Simulation summary

## MnGa2 [P4/mmm], Mo substituting for Mn, 12.5% Mo
r2SCAN results
density of states within about 0.4 eV of the Fermi energy: 0.418 states/eV per atom
spin polarisation near the Fermi level: -6.22 %
cell spin magnetic moment: 15.56 μ_B
largest atomic spin magnetic moment: 2.944 μ_B

## hexagonal ordered Sr0.5Ca0.5Ni2Sn [P-6m2, #187], substitutional Zn impurity at the Sn site, 12.5% Zn-doped
HSE06 results
density of states within about 0.4 eV of the Fermi energy: 0.466 states/eV per atom

## orthorhombic Rb2PdF2Cl2 [Pmm2, #25], neutral Cl monovacancy, 28-atom supercell, referenced to the pure elements
HSE06 results
remark: doubtful: it includes the strain energy of another functional's geometry
formation energy E_f: 2.16 eV

## MgHg3Zn2S6 [Cm]
WC results
computed largest gap near EF: 0.857 eV
computed energy gap between occupied and unoccupied states: 0.857 eV

## L12 TiPt3
OFR2 results
density of states within about 0.4 eV of the Fermi energy: 0.713 states/eV per atom

## rhombohedral Sc4Pt2Ag [R-3m, #166]
PBEsol results
density of states within about 0.2 eV of the Fermi energy: 0.819 states/eV per atom
modulus of rigidity (Hill average): 29.48 GPa
Hill-averaged Young's modulus: 81.22 GPa
elastic stiffness coefficient c11: 146.5 GPa
elastic stiffness coefficient c12: 107.5 GPa
elastic stiffness coefficient c13: 81.86 GPa

## wolframite-type NiMoO4, substitutional Si impurity at the Mo site, site fraction 1/4
PBEsol results
remark: not the ground state
cell spin magnetic moment: 6 μ_B
largest atomic spin magnetic moment: 1.305 μ_B

## hexagonal Ni3Sn(10-10) slab, 9.1 Å slab
r2SCAN+rVV10 results
remark: doubtful: it includes the strain energy of another functional's geometry
specific surface energy: 1.76 J m⁻²

## orthorhombic RbKAuAs(110) slab [Ama2, #40], 7.3 Å slab
HSE06 results
E_vac − EF: 2.55 eV

## rhombohedral V2CS2 [R-3m, #166]
r2SCAN+rVV10 results
density of states within about 0.4 eV of the Fermi energy: 0.357 states/eV per atom

## LaIr2B2C [I4/mmm], (100) surface, 5.8 Å film
r2SCAN results
specific surface energy: 2.16 J m⁻²

## tetragonal Mn2GaGe(110) slab [I4mm, #107], 5.7 Å slab
r2SCAN results
E_vac − EF: 4.20 eV

## YTaN2O [Pmc21], neutral Y vacancy, 40-atom cell, from the pure elements
LDA results
remark: doubtful: it includes the strain energy of another functional's geometry
formation energy E_f: 10.40 eV

## tetragonal SiS2 [I-42d]
PBEsol results
computed bandgap energy: 2.91 eV

## BaSrCo4O6 [C2/m]
PBEsol results
remark: doubtful: it relaxed to a cell whose proportions differ from the given one's by over 8%
magnetic moment per atom: 0.42 μB/atom

## orthorhombic Al6P2As3Sb [Pmm2, #25], neutral P monovacancy (site 2 of 2), 24-atom supercell, referenced to the pure elements
OFR2 results
remark: doubtful: it includes the strain energy of another functional's geometry
formation energy E_f: 4.13 eV